Relaxed structures from a DFT study of the Al vacancy at the perfect basal screw dislocation in AlN (P63mc)

They can include metastable forms and reference structures, such as a clean host or a free molecule. Learned potentials proposed many of the starting structures, and made any amorphous part.

The defect in the dipole's cell (Al287N288, charge -3), relaxed in r2SCAN:
575
Lattice="16.2484 -14.9327 1.5532 16.1962 14.9327 -1.5536 0 0 12.4276" pbc="T T T"
N 22.718 7.174 -0.624
Al 10.129 7.768 -0.617
Al 22.743 5.252 -0.523
Al 20.932 7.765 -0.455
Al 11.929 10.249 -0.479
Al 11.942 5.284 -0.388
N 11.926 7.177 -0.449
N 17.316 7.189 -0.353
Al 15.524 7.776 -0.36
N 15.523 9.667 -0.374
N 20.925 9.671 -0.445
Al 17.315 10.264 -0.359
N 15.532 4.693 -0.27
N 20.92 4.72 -0.337
Al 17.326 5.293 -0.269
N 17.315 12.158 -0.297
Al 15.516 12.757 -0.291
N 11.925 2.183 -0.154
Al 20.914 2.818 -0.177
N 17.306 2.207 -0.077
Al 15.525 2.794 -0.11
N 15.559 -0.291 0.135
Al 17.347 0.309 0.12
Al 29.002 2.8 0.106
N 20.954 -0.282 0.205
Al 11.957 0.277 0.169
N 3.777 2.203 0.174
N 17.361 -2.774 0.3
Al 15.567 -2.19 0.274
Al 22.748 0.365 0.282
N 11.963 -2.813 0.364
Al 20.975 -2.173 0.388
N 10.199 -0.323 0.359
Al 10.176 -2.219 0.511
Al 7.443 2.78 0.51
N 10.167 -5.319 0.637
Al 22.771 -4.655 0.61
N 22.758 -2.766 0.58
N 7.444 4.676 0.573
Al 25.439 5.328 0.646
N 25.218 1.934 0.791
N 26.381 -5.275 0.895
Al 6.527 -4.675 0.947
Al 9.227 5.27 0.943
N 9.217 7.166 0.923
Al 23.624 7.775 0.913
N 6.513 -2.77 0.967
Al 26.395 -2.188 0.978
N 23.648 4.712 1.046
N 26.457 -0.352 1.054
N 20.013 7.196 1.12
Al 12.831 7.772 1.113
N 12.833 9.658 1.088
Al 20.017 10.255 1.123
N 28.186 -2.812 1.158
Al 4.723 -2.2 1.173
N 9.178 2.177 1.236
Al 23.623 2.796 1.191
N 12.846 4.684 1.194
Al 20.028 5.297 1.218
N 14.625 7.179 1.195
Al 18.222 7.777 1.191
N 18.218 9.674 1.188
Al 14.621 10.264 1.177
N 14.625 12.154 1.249
Al 6.481 0.312 1.302
Al 28.168 0.314 1.329
N 18.227 4.705 1.292
Al 14.637 5.284 1.267
Al 18.215 12.748 1.264
N 4.716 -0.3 1.367
N 31.779 -0.284 1.404
Al 1.11 0.313 1.443
N 20.005 2.217 1.436
Al 12.837 2.788 1.385
Al 18.228 2.805 1.446
N 14.623 2.197 1.46
N 14.665 -12.715 1.667
Al 18.24 -12.128 1.684
N 12.874 -0.308 1.737
N 18.256 -0.283 1.695
Al 14.653 0.294 1.67
Al 20.053 0.325 1.717
N 28.135 2.217 1.699
N 18.27 -10.228 1.83
Al 14.663 -9.648 1.839
N 14.669 -2.779 1.843
Al 18.269 -2.18 1.843
Al 4.684 2.805 1.768
N 12.891 -10.228 1.915
Al 20.056 -9.637 1.919
N 14.682 -7.741 1.915
Al 18.268 -7.152 1.926
N 18.273 -5.257 1.922
Al 14.67 -4.678 1.918
N 20.058 -2.773 1.941
Al 12.869 -2.212 1.886
Al 9.222 0.256 1.904
N 6.439 2.17 1.93
Al 26.355 2.873 1.91
N 20.063 -7.744 2.011
Al 12.878 -7.158 1.979
N 12.884 -5.258 2.008
Al 20.069 -4.665 1.993
N 23.671 -0.294 1.96
N 9.236 -2.796 2.107
N 26.386 4.751 2.149
Al 6.511 5.27 2.114
N 9.2 -7.689 2.241
Al 23.674 -7.164 2.225
N 23.678 -5.27 2.189
Al 9.252 -4.723 2.194
Al 23.685 -2.158 2.152
Al 25.472 -4.663 2.432
Al 25.405 0.502 2.434
N 7.434 -5.247 2.482
N 25.459 -2.783 2.494
Al 7.455 -2.208 2.509
N 10.158 4.675 2.546
N 22.708 7.193 2.498
Al 10.131 7.77 2.491
Al 22.73 5.284 2.604
Al 11.92 10.272 2.625
N 3.812 -2.779 2.727
Al 29.074 -2.172 2.733
N 7.5 -0.303 2.712
Al 11.941 5.282 2.718
N 11.925 7.174 2.658
Al 15.526 7.777 2.747
Al 20.924 7.773 2.659
N 15.524 9.67 2.733
N 20.923 9.677 2.664
Al 17.317 10.264 2.749
Al 10.152 2.788 2.777
N 15.537 4.693 2.837
N 20.923 4.718 2.779
Al 17.332 5.291 2.837
N 17.319 7.188 2.754
N 17.315 12.159 2.81
Al 15.517 12.757 2.819
N 29.1 -0.285 2.876
N 22.658 2.201 2.877
N 2.022 -0.287 2.972
Al 3.802 0.312 2.968
Al 30.865 0.317 2.971
N 11.925 2.183 2.952
N 17.323 2.209 3.025
Al 15.535 2.794 2.995
Al 20.918 2.815 2.962
N 17.353 -12.723 3.216
Al 15.554 -12.124 3.215
N 15.563 -0.288 3.24
Al 17.354 0.31 3.224
Al 29.068 2.822 3.24
N 20.942 -0.288 3.322
Al 11.958 0.277 3.274
N 3.78 2.203 3.28
N 15.583 -10.224 3.378
Al 17.364 -9.637 3.39
N 17.363 -2.771 3.404
Al 15.569 -2.188 3.379
Al 22.728 0.337 3.408
N 20.966 -10.229 3.472
Al 11.969 -9.627 3.474
N 11.963 -7.721 3.544
N 17.373 -7.74 3.472
Al 15.573 -7.155 3.463
N 15.579 -5.257 3.472
Al 17.37 -4.667 3.467
N 11.967 -2.793 3.472
Al 20.968 -2.178 3.496
N 10.198 -0.32 3.465
N 25.412 2.312 3.5
Al 20.97 -7.157 3.582
N 20.974 -5.263 3.564
Al 11.966 -4.691 3.564
Al 10.174 -2.214 3.614
Al 7.444 2.782 3.617
Al 10.154 -7.155 3.737
Al 22.769 -4.659 3.719
N 22.752 -2.771 3.694
N 7.445 4.678 3.679
Al 25.448 5.282 3.745
N 22.761 -7.766 3.754
N 10.17 -5.249 3.755
N 26.382 -5.274 4.004
Al 9.228 5.271 4.05
N 9.218 7.166 4.03
Al 23.64 7.761 4.022
Al 6.527 -4.674 4.059
N 6.514 -2.769 4.079
Al 26.374 -2.113 4.068
N 26.397 -0.238 4.145
N 23.658 4.722 4.154
N 20.012 7.195 4.23
Al 12.829 7.778 4.216
N 12.829 9.667 4.188
Al 20.017 10.257 4.233
N 28.166 -2.775 4.257
Al 4.723 -2.2 4.281
N 9.178 2.179 4.344
Al 23.719 2.805 4.298
N 12.845 4.685 4.3
Al 20.031 5.296 4.334
N 14.622 7.182 4.3
Al 18.222 7.777 4.3
N 18.218 9.674 4.296
Al 14.619 10.268 4.283
Al 6.48 0.316 4.408
Al 28.154 0.331 4.425
N 18.229 4.706 4.402
Al 14.635 5.286 4.371
N 14.62 12.158 4.355
Al 18.215 12.748 4.372
N 4.716 -0.3 4.474
N 31.777 -0.282 4.512
Al 12.838 2.789 4.49
Al 1.112 0.312 4.55
N 14.624 2.198 4.562
N 20.01 2.218 4.558
Al 18.232 2.805 4.56
N 14.667 -12.717 4.753
Al 18.246 -12.126 4.789
N 12.876 -0.302 4.845
N 18.251 -0.283 4.804
Al 14.656 0.297 4.775
Al 20.043 0.326 4.83
N 28.194 2.229 4.787
N 18.271 -10.227 4.936
Al 14.674 -9.635 4.942
N 14.669 -2.778 4.949
Al 4.687 2.807 4.875
N 12.891 -10.21 5.005
Al 20.058 -9.636 5.025
N 14.676 -7.734 5.017
Al 18.268 -7.151 5.033
N 18.272 -5.257 5.029
Al 14.671 -4.676 5.024
N 20.053 -2.776 5.048
Al 12.872 -2.201 4.996
Al 18.267 -2.179 4.951
Al 9.222 0.26 5.01
N 6.44 2.172 5.036
Al 26.423 2.859 4.976
N 20.063 -7.744 5.118
Al 12.874 -7.155 5.087
N 12.881 -5.258 5.11
Al 20.068 -4.667 5.1
N 23.697 -0.271 5.072
N 9.232 -2.775 5.219
N 26.411 4.747 5.244
Al 6.513 5.271 5.221
N 9.236 -7.735 5.307
Al 23.676 -7.164 5.331
N 23.682 -5.269 5.295
Al 9.246 -4.683 5.316
Al 23.68 -2.154 5.256
Al 25.473 -4.65 5.532
N 7.447 -5.256 5.59
N 25.462 -2.76 5.593
Al 7.45 -2.196 5.619
N 22.719 7.179 5.605
Al 10.128 7.775 5.597
Al 25.463 0.363 5.714
N 10.158 4.676 5.652
Al 22.746 5.259 5.727
Al 11.923 10.266 5.733
N 3.812 -2.777 5.835
Al 29.067 -2.166 5.839
N 7.498 -0.296 5.821
Al 11.941 5.286 5.824
N 11.924 7.18 5.763
Al 20.932 7.768 5.765
N 15.521 9.671 5.838
N 20.928 9.674 5.77
Al 10.152 2.791 5.885
N 15.531 4.694 5.942
N 20.932 4.714 5.891
Al 17.325 5.293 5.942
N 17.314 7.19 5.859
Al 15.522 7.778 5.852
Al 17.315 10.265 5.855
N 17.313 12.159 5.916
Al 15.514 12.758 5.928
N 29.083 -0.279 5.976
N 22.707 2.2 6.009
N 2.022 -0.287 6.079
Al 3.803 0.312 6.075
Al 30.858 0.315 6.081
N 11.925 2.186 6.058
N 17.307 2.207 6.124
Al 15.526 2.796 6.098
Al 20.951 2.809 6.083
N 17.354 -12.723 6.318
Al 15.559 -12.124 6.321
N 15.559 -0.29 6.347
Al 17.348 0.309 6.331
N 20.936 -0.291 6.426
Al 11.959 0.283 6.382
N 3.782 2.203 6.385
N 25.469 2.218 6.423
Al 29.082 2.814 6.363
N 15.582 -10.224 6.48
Al 17.366 -9.636 6.496
N 17.361 -2.772 6.511
Al 15.568 -2.188 6.487
Al 22.716 0.344 6.512
N 20.967 -10.227 6.578
Al 11.988 -9.622 6.595
N 17.371 -7.739 6.577
Al 15.572 -7.152 6.571
N 15.577 -5.256 6.578
Al 17.369 -4.667 6.574
N 11.966 -2.793 6.577
Al 20.965 -2.181 6.604
N 10.199 -0.312 6.574
N 11.974 -7.721 6.651
Al 20.971 -7.159 6.688
N 20.973 -5.267 6.67
Al 11.965 -4.692 6.671
Al 10.177 -2.202 6.726
Al 7.443 2.783 6.724
Al 10.163 -7.172 6.835
Al 22.767 -4.665 6.823
N 22.748 -2.78 6.791
N 7.444 4.679 6.786
N 22.763 -7.764 6.86
N 10.168 -5.261 6.853
Al 25.456 5.272 6.857
N 26.378 -5.264 7.11
N 9.217 7.168 7.136
Al 23.646 7.757 7.128
Al 6.531 -4.677 7.166
N 6.515 -2.771 7.185
Al 26.38 -2.16 7.195
Al 9.227 5.272 7.156
N 26.397 -0.294 7.295
N 23.685 4.676 7.262
N 20.006 7.196 7.331
Al 12.828 7.778 7.325
N 12.829 9.666 7.297
Al 20.017 10.255 7.338
N 28.172 -2.784 7.366
Al 4.724 -2.199 7.389
N 12.843 4.685 7.407
Al 20.02 5.298 7.433
N 14.622 7.182 7.406
Al 18.218 7.779 7.404
N 18.217 9.675 7.402
Al 14.619 10.265 7.392
Al 6.479 0.318 7.517
N 9.177 2.181 7.452
Al 23.804 2.705 7.513
N 18.218 4.708 7.505
Al 14.633 5.287 7.478
N 14.622 12.152 7.463
Al 18.213 12.749 7.479
N 4.716 -0.299 7.582
N 31.774 -0.283 7.617
Al 28.157 0.313 7.555
N 19.968 2.213 7.642
Al 12.836 2.791 7.598
Al 1.109 0.313 7.658
N 14.621 2.198 7.669
Al 18.207 2.807 7.654
N 14.677 -12.719 7.856
Al 18.249 -12.126 7.895
N 18.244 -0.287 7.91
Al 14.654 0.296 7.883
Al 20.036 0.325 7.937
N 28.188 2.204 7.887
N 18.272 -10.226 8.041
N 12.874 -0.303 7.952
Al 4.683 2.806 7.983
Al 26.417 2.811 8.048
N 12.9 -10.218 8.116
Al 14.679 -9.634 8.054
Al 20.058 -9.636 8.132
N 14.678 -7.734 8.123
Al 18.269 -7.152 8.139
N 18.271 -5.258 8.135
Al 14.671 -4.677 8.132
N 14.668 -2.779 8.056
Al 12.871 -2.202 8.104
Al 18.265 -2.182 8.058
Al 9.221 0.263 8.12
N 6.437 2.173 8.144
N 20.064 -7.743 8.225
Al 12.876 -7.156 8.201
N 12.881 -5.259 8.214
Al 20.067 -4.671 8.207
N 20.052 -2.781 8.154
N 23.653 -0.306 8.16
N 9.234 -2.778 8.323
N 26.414 4.698 8.343
Al 6.511 5.27 8.328
N 9.242 -7.745 8.397
Al 23.674 -7.161 8.44
N 23.678 -5.265 8.405
Al 9.249 -4.687 8.422
Al 23.664 -2.172 8.36
Al 25.471 -4.653 8.649
N 7.451 -5.26 8.696
N 25.454 -2.762 8.716
Al 7.452 -2.197 8.725
N 22.706 7.175 8.696
Al 10.13 7.769 8.704
Al 25.394 0.323 8.824
N 10.157 4.676 8.759
Al 22.739 5.259 8.798
Al 11.919 10.269 8.841
N 3.811 -2.778 8.941
N 7.498 -0.296 8.927
Al 11.941 5.284 8.931
N 11.925 7.176 8.87
Al 20.926 7.767 8.866
N 15.523 9.667 8.945
N 20.926 9.673 8.875
Al 29.072 -2.17 8.953
Al 10.152 2.791 8.992
N 15.529 4.694 9.049
N 20.911 4.724 8.99
Al 17.324 5.294 9.049
N 17.315 7.19 8.967
Al 15.523 7.776 8.96
Al 17.314 10.265 8.962
N 17.313 12.16 9.023
Al 15.514 12.761 9.034
N 29.089 -0.298 9.083
N 22.53 2.163 9.085
N 25.09 2.168 9.147
N 2.02 -0.287 9.187
Al 3.8 0.312 9.183
Al 30.851 0.328 9.19
N 11.925 2.185 9.166
N 17.304 2.208 9.234
Al 15.523 2.796 9.207
Al 20.853 2.822 9.173
N 17.362 -12.723 9.421
Al 15.569 -12.121 9.428
Al 17.346 0.308 9.439
N 15.557 -0.291 9.455
N 20.916 -0.308 9.536
Al 11.957 0.279 9.491
N 3.778 2.203 9.495
Al 29.062 2.807 9.498
N 15.587 -10.221 9.585
Al 17.368 -9.635 9.604
N 17.361 -2.774 9.619
Al 15.567 -2.189 9.595
Al 22.688 0.344 9.608
N 20.965 -10.228 9.686
Al 11.985 -9.638 9.712
N 17.375 -7.739 9.683
Al 15.576 -7.155 9.678
N 15.578 -5.257 9.684
Al 17.369 -4.669 9.681
N 11.967 -2.795 9.683
Al 20.958 -2.186 9.714
N 10.198 -0.318 9.682
N 11.97 -7.73 9.755
Al 20.97 -7.157 9.797
N 20.973 -5.263 9.779
Al 11.967 -4.694 9.778
Al 10.175 -2.212 9.836
Al 7.442 2.781 9.831
Al 10.16 -7.172 9.936
Al 22.767 -4.657 9.938
N 22.748 -2.768 9.912
N 7.444 4.677 9.893
N 22.761 -7.766 9.967
N 10.173 -5.262 9.952
Al 25.477 5.237 9.986
N 26.381 -5.274 10.215
N 9.217 7.165 10.243
Al 23.643 7.756 10.218
Al 6.531 -4.678 10.271
N 6.515 -2.772 10.289
Al 26.381 -2.117 10.314
N 23.664 4.68 10.336
Al 9.227 5.27 10.264
N 26.391 -0.229 10.398
Al 23.707 2.782 10.376
N 20.007 7.2 10.439
Al 12.83 7.773 10.43
N 12.832 9.659 10.4
Al 20.017 10.253 10.444
N 28.166 -2.779 10.477
Al 4.724 -2.201 10.495
N 12.844 4.684 10.515
Al 20.019 5.304 10.539
N 14.624 7.18 10.515
Al 18.218 7.779 10.512
N 18.216 9.675 10.508
Al 14.621 10.262 10.497
Al 6.479 0.315 10.624
N 9.178 2.18 10.558
N 18.217 4.708 10.613
Al 14.635 5.285 10.586
N 14.627 12.148 10.568
Al 18.214 12.748 10.585
N 4.716 -0.301 10.688
N 31.772 -0.28 10.725
Al 28.168 0.374 10.663
Al 12.836 2.789 10.706
Al 1.105 0.315 10.766
N 14.621 2.197 10.779
N 19.956 2.211 10.766
Al 18.199 2.808 10.772
N 14.693 -12.712 10.945
Al 18.24 -12.128 11.007
N 18.241 -0.288 11.02
Al 14.653 0.293 10.991
Al 20.032 0.322 11.043
N 28.297 2.161 10.983
N 12.874 -0.308 11.06
Al 4.683 2.805 11.09
N 12.897 -10.212 11.225
N 18.27 -10.228 11.15
Al 14.67 -9.641 11.162
Al 20.056 -9.636 11.241
N 14.687 -7.737 11.226
Al 18.267 -7.153 11.249
N 18.271 -5.258 11.243
Al 14.67 -4.68 11.239
N 14.669 -2.781 11.164
Al 12.869 -2.211 11.214
Al 18.263 -2.182 11.167
Al 9.222 0.26 11.227
N 20.063 -7.744 11.333
Al 12.882 -7.164 11.305
N 12.884 -5.261 11.316
Al 20.066 -4.668 11.318
N 20.05 -2.778 11.269
N 23.719 -0.251 11.266
N 6.438 2.171 11.251
N 9.235 -2.796 11.432
Al 6.511 5.269 11.436
N 9.215 -7.737 11.462
Al 23.674 -7.165 11.546
N 23.679 -5.272 11.51
Al 9.255 -4.721 11.538
Al 23.691 -2.136 11.47
N 26.364 5.03 11.536
Al 25.471 -4.66 11.747
N 7.441 -5.26 11.801
N 25.461 -2.777 11.81
Al 7.456 -2.205 11.831
N 10.158 4.676 11.867
N 3.811 -2.78 12.048
N 7.5 -0.301 12.033
Al 25.507 0.441 11.996
Al 29.074 -2.176 12.062
N 22.659 2.218 12.137
Al 10.152 2.79 12.099
N 29.099 -0.312 12.209
N 2.021 -0.288 12.292
Al 3.801 0.311 12.289
Al 30.848 0.328 12.296
N 17.347 -12.722 12.535
Al 15.538 -12.132 12.543
N 15.58 -10.228 12.698
Al 17.36 -9.64 12.712
N 20.965 -10.229 12.793
Al 11.944 -9.661 12.824
N 17.372 -7.742 12.793
Al 15.57 -7.159 12.787
N 15.577 -5.259 12.793
Al 17.368 -4.669 12.789
N 12.015 -7.717 12.859
Al 20.971 -7.158 12.904
N 20.976 -5.263 12.885
Al 11.952 -4.728 12.884
Al 10.161 -7.322 13.045
N 22.761 -7.767 13.074
